First-principles data

## amorphous indium gallium zinc oxide with an atomic ratio of In:Ga:Zn = 1:3:6, H atom (neighbours Zn at 1.68 Å (which has 3 O), Ga at 1.90 Å (4 O), Zn at 2.22 Å (4 O); nearest O at 2.42 and 2.46 Å) at an O vacancy with one H 4.0 Å away (charge -1; as H on metal; the missing O was bonded to 2 Ga and 2 Zn; the metals nearest to the vacant site are Ga at 1.3 Å, Zn at 1.8 Å, Zn at 2.0 Å, Zn at 3.1 Å and Ga at 3.6 Å)
LAK on r2SCAN geometries results
remark: such values missed their lab check, which had only other elements; a learned potential made the glass; metals trap two of the electrons, and in HSE06 such forms are almost never as stable as charge +1; includes a lasting rearrangement of the glass
C_Q(²H): 0.043 MHz
ηQ: 0.30

## a-In-Ga-O (cation ratio In:Ga = 1:5), H atom (neighbours Ga at 1.65 Å (which has 4 O), Ga at 1.80 Å (4 O); nearest O at 2.33 and 2.37 Å; H at 2.00 Å) at an O vacancy with two H 4.0 and 5.8 Å away (charge +2; as one H on metal and a hydroxyl; the missing O was bonded to 3 Ga; the metals nearest to the vacant site are Ga at 2.1 Å, Ga at 2.2 Å, Ga at 2.6 Å, Ga at 2.8 Å and Ga at 3.0 Å)
r2SCAN results
remark: such values missed their lab check, which had only other elements; a learned potential made the glass; includes a lasting rearrangement of the glass
C_Q(²H): 0.055 MHz
ηQ: 0.74

## amorphous indium gallium zinc oxide with an atomic ratio of In:Ga:Zn = 2:3:1, H atom (of a hydroxyl; nearest O at 0.983 and 1.86 Å; its O has Ga at 1.88 Å (which has 4 O), In at 2.17 Å (5 O)) at an O vacancy holding two H (charge +2; as one H on metal and a hydroxyl; the missing O was bonded to 1 In and 2 Ga; nearest metals Ga at 1.9 Å, In at 1.9 Å, Ga at 3.1 Å, Ga at 3.2 Å and Ga at 3.6 Å)
r2SCAN results
remark: such values missed their lab check, which had only other elements; a learned potential made the glass; includes a lasting rearrangement of the glass
C_Q(²H): 0.239 MHz
ηQ: 0.12

## a-In-Ga-O (cation ratio In:Ga = 1:2), H atom (of a hydroxyl; nearest O at 0.979 and 2.14 Å; its O has Ga at 1.90 Å (which has 4 O), Ga at 1.94 Å (4 O)) at interstitial H (charge +1; as a hydroxyl; nearest metals Ga at 2.4 Å, Ga at 2.4 Å, Ga at 3.0 Å, Ga at 3.1 Å and In at 3.4 Å)
HSE06 on r2SCAN geometries results
remark: such values missed their lab check, which had only other elements; a learned potential made the glass
C_Q(²H): 0.255 MHz
ηQ: 0.13

## amorphous In-Zn oxide (In:Zn = 1:2), H atom (neighbours Zn at 1.81 Å (which has 3 O), Zn at 1.83 Å (3 O), Zn at 1.86 Å (3 O); nearest O at 2.71 and 2.74 Å) at an O vacancy holding one H (charge +1; as H on metal; the missing O was bonded to 4 Zn; nearest metals Zn at 1.9 Å, Zn at 1.9 Å, Zn at 2.0 Å, Zn at 2.5 Å and Zn at 3.5 Å)
r2SCAN results
remark: such values missed their lab check, which had only other elements; a learned potential made the glass
C_Q(²H): -0.030 MHz
ηQ: 0.54

## a-Ga-Zn-O (cation ratio Ga:Zn = 5:1), H atom (neighbours Ga at 1.56 Å (which has 3 O); nearest O at 2.44 and 2.55 Å) at an O vacancy with one H 2.9 Å away (charge -1; as H on metal; the missing O was bonded to 3 Ga; the metals nearest to the vacant site are Ga at 1.6 Å, Ga at 1.6 Å, Ga at 2.1 Å, Ga at 3.4 Å and Ga at 3.4 Å)
HSE06 on r2SCAN geometries results
remark: such values missed their lab check, which had only other elements; a learned potential made the glass; metals trap two of the electrons
C_Q(²H): 0.071 MHz
ηQ: 0.04

## amorphous form of InGaZnO₄, H atom (neighbours In at 1.84 Å (which has 4 O), In at 1.96 Å (5 O); nearest O at 2.62 and 2.68 Å) at an O vacancy holding two H (charge 0; as one H on metal and a hydroxyl; the missing O was bonded to 3 In; nearest metals In at 2.0 Å, In at 2.2 Å, In at 2.3 Å, Zn at 3.0 Å and In at 3.2 Å)
LAK on r2SCAN geometries results
remark: such values missed their lab check, which had only other elements; a learned potential made the glass; includes a lasting rearrangement of the glass
C_Q(²H): 0.063 MHz
ηQ: 0.17

## a-In-Zn-O (cation ratio In:Zn = 1:5), H atom (neighbours Zn at 1.71 Å (which has 3 O), Zn at 1.80 Å (2 O), Zn at 1.86 Å (3 O); nearest O at 2.71 and 2.73 Å) at an O vacancy holding two H (charge 0; as two H on metals; the missing O was bonded to 4 Zn; nearest metals Zn at 1.7 Å, Zn at 2.0 Å, Zn at 2.1 Å, Zn at 2.6 Å and In at 3.1 Å)
LAK on r2SCAN geometries results
remark: such values missed their lab check, which had only other elements; a learned potential made the glass
C_Q(²H): -0.042 MHz
ηQ: 0.70